DFT results

Compound  System  Theory  Remark  Potential energy V (zero for the slab at rest with the projectile far away) [eV]
bare (100) face of W  one impact of a neutral 25 eV He atom, incident along the normal, on a line that passes 1.27 Å from W at the top and 1.01 Å from W 1.5 Å below the top, slab at 0 K, at the moment of the greatest force on the projectile  r2SCAN+rVV10 on r2SCAN geometries  not checked against measurements; one trajectory, not a mean  23.78
pristine (1̄11) facet of m-HfO₂  one impact of a neutral 25 eV Ar atom, incident along the normal, aimed at a point 0.1 Å from the highest Hf atom, on a line that passes 1.69 Å from O at the top and 0.10 Å from Hf 0.9 Å below the top, slab at 0 K, at the moment of the greatest force on the projectile  PBEsol on r2SCAN geometries  not checked against measurements; one trajectory, not a mean  19.88
Si(100)-2×1 fully covered by F-Si-Si-F dimers  one impact of a neutral 15 eV Ar atom, incident along the normal, aimed at a point 0.1 Å from the highest atom, which is F, on a line that passes 0.11 Å from F 1.5 Å above the top and 0.60 Å from Si at the top, slab at 0 K, at the moment of the greatest force on the projectile  r2SCAN+rVV10 on r2SCAN geometries  not checked against measurements; one trajectory, not a mean  6.50
bare (111) face of Pt  one impact of a neutral 14.3 eV Xe atom, incident at 45° from the normal, on a line that passes 1.34 Å from Pt at the top and 1.03 Å from Pt at the top, slab at 0 K, at the moment of the greatest force on the projectile  PBEsol on r2SCAN geometries  not checked against measurements; one trajectory, not a mean  5.07